Simulation summary

With r2SCAN meta-GGA, we obtain for a Zn atom (bonded to 4 O; 3.91 Å from the defect) at interstitial H (charge -1; as H on metal; nearest metals Ga at 1.5 Å, Ga at 3.6 Å, Ga at 3.6 Å and Zn at 3.9 Å) in a-InGaZnO4 at a low density of 4.75 g/cm³ (remark: such values missed their lab check; a learned potential made the glass; usually not the lowest form at this charge) an electric quadrupole interaction constant C_Q(⁶⁷Zn) of -21.8 MHz and an EFG asymmetry parameter η of 0.63.